Calculated properties

- BaClSe (space group C2/m, #12): r²SCAN+rVV10 (remark: doubtful: it includes the strain energy of another functional's geometry) E_form -2.26 eV/atom